Simulation summary

Crystal  Symmetry  System  Theory  Remark  Result
Ir2TiY  P4/mmm  -  GGA-PBEsol  -  near-Fermi-level density of states (DOS, window half-width ≈ 0.2 eV) 0.804 states/eV per atom; average v_F 3.193 10⁵ m/s; polycrystalline shear modulus in the Voigt-Reuss-Hill approximation 73.08 GPa; polycrystalline Young's modulus (Hill) 193.4 GPa; elastic stiffness c11 295.0 GPa; elastic stiffness c12 99.15 GPa
TiAu2  I4/mmm  -1.2% biaxial strain in the (100) plane  r²SCAN  -  near-Fermi-level density of states (DOS, window half-width ≈ 0.2 eV) 0.459 states/eV per atom; average v_F 3.151 10⁵ m/s; degree of spin polarisation around E_F 42.17 %; largest single-site spin moment (m_max) 0.451 μB; strain-induced change in total energy 1.310 meV atom⁻¹; mean in-plane stress (negative in compression) -0.860 GPa
Al4AsSe3  I4/mmm  -  HISS  -  near-Fermi-level density of states (DOS, window half-width ≈ 0.2 eV) 0.280 states/eV per atom
Al2TaTi3C2  P3m1  keeping the Ti3TaIn2C2 lattice  GGA-PBEsol  -  near-Fermi-level density of states (DOS, window half-width ≈ 0.2 eV) 0.391 states/eV per atom
Sn2TiVC4  P3m1  keeping the HfTiSn2C4 lattice  r²SCAN  -  near-Fermi-level density of states (DOS, window half-width ≈ 0.2 eV) 0.380 states/eV per atom
CuMoHf  P4/nmm  -  HSE  -  near-Fermi-level density of states (DOS, window half-width ≈ 0.2 eV) 0.349 states/eV per atom
In2RhNd  Cmcm  -  r²SCAN+SOC  -  near-Fermi-level density of states (DOS, window half-width ≈ 0.2 eV) 0.658 states/eV per atom; largest single-site spin moment (m_max) 2.885 μB; maximum absolute m_orb over all atomic sites 0.643 μB
NiY2P  Amm2  -  optB88-vdW  -  near-Fermi-level density of states (DOS, window half-width ≈ 0.2 eV) 0.844 states/eV per atom; average v_F 2.269 10⁵ m/s; orientationally averaged unscreened plasma frequency 2.724 eV; direction-averaged resistivity scaling figure of merit (ρ_0λ) 20.29 10⁻¹⁶ Ω m²
MoTa2W3  P-3m1  -  WC  -  near-Fermi-level density of states (DOS, window half-width ≈ 0.2 eV) 0.446 states/eV per atom
W2V3  Fmmm  on the lattice of Ta2V3  r²SCAN+SOC  -  near-Fermi-level density of states (DOS, window half-width ≈ 0.2 eV) 1.074 states/eV per atom
SnVSSe3  Cm  keeping the ZrSnSSe3 lattice  rVV10  -  near-Fermi-level density of states (DOS, window half-width ≈ 0.2 eV) 0.505 states/eV per atom; degree of spin polarisation around E_F 82.15 %; largest single-site spin moment (m_max) 1.283 μB
Ta4W  R-3m  -3% uniaxial strain along [11-20]  AM05  -  near-Fermi-level density of states (DOS, window half-width ≈ 0.2 eV) 1.067 states/eV per atom
VRu2Si  Fm-3m  -  r²SCAN  not the ground state  near-Fermi-level density of states (DOS, window half-width ≈ 0.2 eV) 0.550 states/eV per atom; average v_F 2.123 10⁵ m/s; degree of spin polarisation around E_F 99.56 %; largest single-site spin moment (m_max) 1.038 μB
Au3PdTi2  P4mm  -  HSE  -  near-Fermi-level density of states (DOS, window half-width ≈ 0.2 eV) 0.275 states/eV per atom; polycrystalline shear modulus in the Voigt-Reuss-Hill approximation 68.28 GPa; polycrystalline Young's modulus (Hill) 181.6 GPa; elastic stiffness c11 221.2 GPa; elastic stiffness c12 171.4 GPa; elastic stiffness c13 127.6 GPa
Ga2At3  I4_1/amd  +0.75% isotropic strain within the (110) plane  GGA-PBEsol  doubtful  near-Fermi-level density of states (DOS, window half-width ≈ 0.2 eV) 0.134 states/eV per atom
HfV2N  P4/nmm  on the lattice of HfTa2N  r²SCAN+SOC  doubtful  near-Fermi-level density of states (DOS, window half-width ≈ 0.2 eV) 0.539 states/eV per atom; largest single-site spin moment (m_max) 2.040 μB; maximum absolute m_orb over all atomic sites 0.037 μB
YCaS2  R-3m  -  r²SCAN  -  near-Fermi-level density of states (DOS, window half-width ≈ 0.2 eV) 0.335 states/eV per atom; average v_F 6.685 10⁵ m/s; orientationally averaged unscreened plasma frequency 4.697 eV; Drude plasma frequency for light polarized in the basal plane 5.056 eV; c-axis unscreened plasma energy 3.880 eV; direction-averaged resistivity scaling figure of merit (ρ_0λ) 17.00 10⁻¹⁶ Ω m²
B19′ TiNi  -  uniaxial strain ε = +2% along [100]  HSE  -  near-Fermi-level density of states (DOS, window half-width ≈ 0.2 eV) 0.316 states/eV per atom; average v_F 3.945 10⁵ m/s
AgBaGe  P-6m2  -  SCAN  -  near-Fermi-level density of states (DOS, window half-width ≈ 0.2 eV) 0.781 states/eV per atom; average v_F 3.759 10⁵ m/s
MoNbSeTe3  P3m1  -1.5% isotropic strain within the (0001) plane  rVV10  doubtful: two programs disagree under rVV10  near-Fermi-level density of states (DOS, window half-width ≈ 0.2 eV) 0.589 states/eV per atom
PdNb6W  I4/mmm  -  TM  -  near-Fermi-level density of states (DOS, window half-width ≈ 0.2 eV) 0.758 states/eV per atom
Pt2V  I4/mmm  -  HSE  -  near-Fermi-level density of states (DOS, window half-width ≈ 0.2 eV) 0.453 states/eV per atom; average v_F 4.578 10⁵ m/s
LuAlSi  Cmcm  -  GGA-PBEsol  -  near-Fermi-level density of states (DOS, window half-width ≈ 0.2 eV) 0.278 states/eV per atom; orientationally averaged unscreened plasma frequency 4.385 eV; direction-averaged resistivity scaling figure of merit (ρ_0λ) 18.22 10⁻¹⁶ Ω m²
HfSc2MgN4  P2/m  uniaxial strain ε = +1% along [100]  GGA-PBEsol  -  near-Fermi-level density of states (DOS, window half-width ≈ 0.2 eV) 0.042 states/eV per atom; strain-induced change in total energy 1.306 meV atom⁻¹; uniaxial stress (tension positive) 3.762 GPa